Relaxed structures from a DFT study of these cases:
- the reaction Co* + Cl* + Hhfac(g) → Co(hfac)* + HCl(g) at the added Co atom (originally bonded to 4 Cl) on CoCl2(10-14) with one added CoCl2 unit
- the reaction Co(hfac)* + Cl* → CoCl(hfac)(g) at the added Co atom (originally bonded to 4 Cl) on CoCl2(10-14) with one added CoCl2 unit
- the reaction Co* + 2 Cl* → CoCl2(g) at the added Co atom (originally bonded to 4 Cl) on CoCl2(10-14) with one added CoCl2 unit
- the reaction Co* + 2 Cl* + Hhfac(g) → CoCl(hfac)(g) + HCl(g) at the added Co atom (originally bonded to 4 Cl) on CoCl2(10-14) with one added CoCl2 unit
- the etch reaction CoCl2(s) + Hhfac(g) → CoCl(hfac)(g) + HCl(g) of bulk CoCl2 (R-3m)
- the added Co atom (originally bonded to 4 Cl) carrying 1 hfac (the surface has 1 Cl fewer) on CoCl2(10-14) with one added CoCl2 unit

They can include metastable forms and reference structures, such as a clean host or a free molecule. Learned potentials proposed many of the starting structures, and made any amorphous part.

A slab (C5Cl49Co25F6HO2, net moment 75 μB), relaxed in r2SCAN+rVV10 with the first 18 atoms held:
88
Lattice="12.6963 0 0 4.9352 11.6979 0 0 0 30" pbc="T T F"
Cl 12.586 0.162 6.004
Cl 2.826 2.115 6
Cl 5.766 4.064 6.002
Cl 8.706 6.013 6.003
Cl 11.646 7.96 6.004
Cl 14.584 9.909 6.005
Cl 7.898 0.851 6.411
Cl 10.836 2.801 6.411
Cl 13.774 4.753 6.413
Cl 4.016 6.702 6.414
Cl 6.955 8.65 6.414
Cl 9.894 10.598 6.411
Co 10.335 0.365 6.519
Co 13.272 2.317 6.518
Co 3.514 4.268 6.518
Co 6.454 6.216 6.52
Co 9.395 8.165 6.52
Co 12.332 10.114 6.519
Co 7.793 1.004 8.819
Co 10.731 2.953 8.819
Co 13.669 4.921 8.827
Co 3.908 6.866 8.841
Co 6.844 8.811 8.826
Co 9.79 10.758 8.817
Cl 10.197 0.568 8.856
Cl 5.41 1.411 8.867
Cl 13.136 2.534 8.853
Cl 8.348 3.352 8.867
Cl 3.372 4.486 8.857
Cl 11.286 5.312 8.865
Cl 6.308 6.429 8.857
Cl 14.228 7.277 8.906
Cl 9.253 8.376 8.854
Cl 4.459 9.208 8.907
Cl 12.198 10.32 8.857
Cl 7.409 11.158 8.871
Cl 7.724 1.101 11.261
Co 5.345 1.514 11.312
Cl 2.951 1.948 11.294
Cl 10.666 3.043 11.256
Co 8.28 3.44 11.315
Cl 5.877 3.887 11.293
Cl 13.599 5.009 11.274
Co 11.209 5.392 11.296
Cl 8.8 5.811 11.276
Cl 3.845 6.955 11.306
Cl 11.749 7.768 11.315
Cl 6.798 8.901 11.271
Cl 9.732 10.859 11.258
Co 7.359 11.255 11.32
Cl 4.975 11.691 11.277
Co 14.157 7.372 11.355
Co 4.421 9.309 11.366
Cl 14.736 9.726 11.454
Co 12.57 0.227 13.603
Co 2.809 2.15 13.636
Co 5.732 4.091 13.632
Co 8.65 6.019 13.619
Cl 5.25 1.66 13.738
Cl 8.164 3.595 13.733
Cl 11.077 5.506 13.712
Co 11.584 7.871 13.68
Cl 7.273 11.428 13.734
Cl 13.984 7.493 13.786
Cl 4.41 9.498 13.796
Cl 12.179 10.24 13.824
Cl 10.313 0.481 13.943
Cl 9.301 8.232 13.929
Co 14.695 9.892 13.909
Cl 13.264 2.361 14.163
Cl 3.489 4.3 14.159
Cl 6.411 6.241 14.155
Co 12.344 9.719 16.029
O 11.558 7.952 16.185
F 9.119 5.958 16.278
Cl 14.534 9.826 16.317
F 11.148 5.462 16.878
C 10.546 7.754 16.937
O 11.018 10.664 17.014
F 3.501 0.069 17.142
C 10.137 6.281 17.119
C 10.023 10.08 17.526
C 9.77 8.706 17.582
H 8.909 8.369 18.139
C 9 11.054 18.129
F 9.691 6.061 18.36
F 8.025 10.425 18.795
F 4.664 0.205 18.967

A slab (C5Cl49Co25F6HO2, net moment 75 μB), relaxed in r2SCAN+rVV10 with the first 18 atoms held:
88
Lattice="12.6963 0 0 4.9352 11.6979 0 0 0 30" pbc="T T F"
Cl 12.586 0.162 6.004
Cl 2.826 2.115 6
Cl 5.766 4.064 6.002
Cl 8.706 6.013 6.003
Cl 11.646 7.96 6.004
Cl 14.584 9.909 6.005
Cl 7.898 0.851 6.411
Cl 10.836 2.801 6.411
Cl 13.774 4.753 6.413
Cl 4.016 6.702 6.414
Cl 6.955 8.65 6.414
Cl 9.894 10.598 6.411
Co 10.335 0.365 6.519
Co 13.272 2.317 6.518
Co 3.514 4.268 6.518
Co 6.454 6.216 6.52
Co 9.395 8.165 6.52
Co 12.332 10.114 6.519
Co 7.792 1.011 8.818
Co 10.73 2.956 8.82
Co 13.67 4.919 8.827
Co 3.913 6.862 8.844
Co 6.844 8.809 8.829
Co 9.787 10.76 8.813
Cl 10.195 0.572 8.856
Cl 5.407 1.418 8.859
Cl 13.136 2.533 8.853
Cl 8.347 3.363 8.874
Cl 3.375 4.484 8.858
Cl 11.288 5.31 8.87
Cl 6.311 6.425 8.859
Cl 14.233 7.273 8.902
Cl 9.25 8.375 8.853
Cl 4.463 9.205 8.912
Cl 12.194 10.325 8.855
Cl 7.405 11.156 8.869
Cl 9.727 10.856 11.249
Cl 7.721 1.106 11.253
Co 5.34 1.518 11.295
Cl 2.948 1.948 11.287
Cl 10.669 3.047 11.259
Co 8.283 3.449 11.322
Cl 5.882 3.89 11.338
Cl 13.605 5.009 11.276
Co 11.219 5.387 11.311
Cl 8.813 5.827 11.302
Cl 3.847 6.95 11.31
Cl 11.742 7.77 11.268
Cl 6.801 8.899 11.28
Co 7.355 11.255 11.318
Cl 4.972 11.687 11.284
Co 14.161 7.369 11.35
Co 4.422 9.303 11.375
Cl 14.738 9.72 11.445
Co 12.546 0.215 13.61
Co 2.789 2.135 13.626
Co 8.662 6.002 13.644
Co 11.57 7.94 13.592
Cl 5.242 1.616 13.714
Cl 8.201 3.575 13.736
Co 5.765 4.042 13.701
Cl 11.099 5.529 13.73
Cl 7.268 11.423 13.732
Cl 13.953 7.504 13.777
Cl 4.393 9.496 13.81
Cl 12.169 10.256 13.784
Cl 10.286 0.477 13.935
Co 14.675 9.878 13.911
Cl 9.354 8.178 14.131
Cl 13.247 2.347 14.165
Cl 3.501 4.265 14.169
Cl 6.437 6.211 14.2
Co 12.373 10.65 16.042
F 6.241 3.294 16.297
Cl 14.426 9.838 16.303
O 6.977 0.75 16.501
F 7.597 9.866 16.701
O 10.826 9.809 16.789
C 5.83 1.038 16.951
C 5.621 2.536 17.222
F 4.328 2.874 17.228
C 9.83 10.48 17.176
C 4.787 0.172 17.27
H 3.858 0.589 17.63
F 8.857 8.359 17.618
C 8.592 9.658 17.578
F 6.143 2.856 18.413
F 8.15 10.039 18.79

A slab (C5Cl49Co25F6HO2, net moment 75 μB), relaxed in r2SCAN+rVV10 with the first 18 atoms held:
88
Lattice="12.6963 0 0 4.9352 11.6979 0 0 0 30" pbc="T T F"
Cl 12.586 0.162 6.004
Cl 2.826 2.115 6
Cl 5.766 4.064 6.002
Cl 8.706 6.013 6.003
Cl 11.646 7.96 6.004
Cl 14.584 9.909 6.005
Cl 7.898 0.851 6.411
Cl 10.836 2.801 6.411
Cl 13.774 4.753 6.413
Cl 4.016 6.702 6.414
Cl 6.955 8.65 6.414
Cl 9.894 10.598 6.411
Co 10.335 0.365 6.519
Co 13.272 2.317 6.518
Co 3.514 4.268 6.518
Co 6.454 6.216 6.52
Co 9.395 8.165 6.52
Co 12.332 10.114 6.519
Co 7.79 1.014 8.816
Co 10.729 2.966 8.814
Co 13.67 4.919 8.83
Co 3.908 6.861 8.842
Co 6.843 8.81 8.824
Co 9.796 10.757 8.819
Cl 10.193 0.577 8.856
Cl 5.408 1.416 8.867
Cl 13.135 2.534 8.852
Cl 8.346 3.368 8.864
Cl 3.375 4.481 8.857
Cl 11.291 5.317 8.875
Cl 6.309 6.429 8.858
Cl 14.231 7.264 8.916
Cl 9.25 8.376 8.855
Cl 4.454 9.209 8.894
Cl 12.197 10.325 8.856
Cl 7.412 11.158 8.863
Cl 10.666 3.059 11.249
Cl 0.033 0.003 11.254
Cl 7.722 1.115 11.252
Co 5.349 1.52 11.313
Cl 2.952 1.942 11.282
Co 8.28 3.466 11.304
Cl 5.886 3.9 11.323
Cl 13.606 4.991 11.285
Co 11.221 5.399 11.327
Cl 8.817 5.839 11.305
Cl 3.855 6.957 11.307
Cl 11.753 7.762 11.305
Cl 6.784 8.907 11.27
Co 4.394 9.317 11.337
Cl 9.738 10.857 11.259
Co 7.367 11.25 11.302
Co 14.163 7.338 11.384
Cl 14.697 9.691 11.439
Co 12.63 0.219 13.579
Co 2.834 2.16 13.62
Co 8.711 6.045 13.648
Co 11.625 8.02 13.632
Cl 10.253 0.582 13.707
Cl 5.252 1.66 13.733
Cl 8.207 3.59 13.725
Co 5.747 4.084 13.678
Cl 11.109 5.531 13.748
Cl 7.283 11.421 13.714
Cl 14.006 7.456 13.824
Cl 4.362 9.561 13.763
Co 14.597 9.834 13.909
Cl 12.263 10.205 13.972
Cl 3.469 4.322 14.091
Cl 13.269 2.333 14.166
Cl 6.467 6.239 14.167
Cl 9.388 8.194 14.182
Co 9.592 0.626 15.905
F 5.883 3.797 16.243
O 7.859 1.326 16.312
Cl 14.815 10.144 16.291
O 10.604 2.052 16.682
C 7.712 2.435 16.897
F 5.417 1.827 17.033
F 12.2 4.098 16.956
C 10.056 3.1 17.126
C 6.252 2.846 17.151
C 8.693 3.343 17.289
F 10.527 5.423 17.328
C 11.031 4.201 17.574
H 8.382 4.279 17.731
F 6.099 3.395 18.359
F 11.24 4.108 18.899

A slab (C5Cl49Co25F6HO2, net moment 75 μB), relaxed in r2SCAN+rVV10 with the first 18 atoms held:
88
Lattice="12.6963 0 0 4.9352 11.6979 0 0 0 30" pbc="T T F"
Cl 12.586 0.162 6.004
Cl 2.826 2.115 6
Cl 5.766 4.064 6.002
Cl 8.706 6.013 6.003
Cl 11.646 7.96 6.004
Cl 14.584 9.909 6.005
Cl 7.898 0.851 6.411
Cl 10.836 2.801 6.411
Cl 13.774 4.753 6.413
Cl 4.016 6.702 6.414
Cl 6.955 8.65 6.414
Cl 9.894 10.598 6.411
Co 10.335 0.365 6.519
Co 13.272 2.317 6.518
Co 3.514 4.268 6.518
Co 6.454 6.216 6.52
Co 9.395 8.165 6.52
Co 12.332 10.114 6.519
Co 7.791 1.006 8.818
Co 10.73 2.955 8.818
Co 13.669 4.922 8.828
Co 3.907 6.866 8.842
Co 6.842 8.812 8.826
Co 9.789 10.758 8.817
Cl 10.195 0.57 8.856
Cl 5.407 1.411 8.867
Cl 13.136 2.536 8.853
Cl 8.346 3.355 8.866
Cl 3.373 4.487 8.857
Cl 11.285 5.313 8.864
Cl 6.307 6.43 8.857
Cl 14.227 7.275 8.906
Cl 9.252 8.376 8.855
Cl 4.457 9.208 8.906
Cl 12.196 10.321 8.857
Cl 7.408 11.158 8.871
Cl 7.722 1.101 11.259
Co 5.342 1.513 11.312
Cl 2.949 1.947 11.3
Cl 10.665 3.049 11.256
Co 8.277 3.442 11.313
Cl 5.873 3.886 11.295
Cl 13.6 5.01 11.276
Co 11.208 5.396 11.295
Cl 8.796 5.814 11.275
Cl 3.844 6.956 11.308
Cl 11.749 7.766 11.317
Cl 6.796 8.901 11.271
Cl 9.729 10.859 11.257
Co 7.357 11.255 11.32
Cl 4.974 11.691 11.277
Co 14.155 7.371 11.357
Co 4.419 9.309 11.365
Cl 14.733 9.726 11.452
Co 12.566 0.227 13.602
Co 2.811 2.143 13.644
Co 5.73 4.089 13.633
Co 8.647 6.02 13.616
Cl 5.251 1.656 13.741
Cl 8.163 3.595 13.73
Cl 11.071 5.507 13.712
Co 11.585 7.871 13.689
Cl 7.27 11.424 13.735
Cl 13.986 7.498 13.792
Cl 4.403 9.501 13.797
Cl 12.175 10.241 13.819
Cl 10.308 0.485 13.933
Cl 9.299 8.234 13.927
Co 14.688 9.896 13.907
Cl 13.263 2.358 14.167
Cl 3.49 4.295 14.167
Cl 6.408 6.241 14.152
Co 12.332 9.723 16.029
O 11.545 7.957 16.183
F 9.099 5.96 16.277
Cl 14.521 9.85 16.316
F 11.133 5.468 16.863
C 10.528 7.758 16.927
O 11.01 10.664 17.019
F 3.534 0.117 17.132
C 10.122 6.285 17.111
C 10.007 10.083 17.517
C 9.748 8.71 17.567
H 8.881 8.373 18.115
C 8.983 11.061 18.114
F 9.686 6.063 18.355
F 7.974 10.433 18.728
F 4.636 0.172 18.998
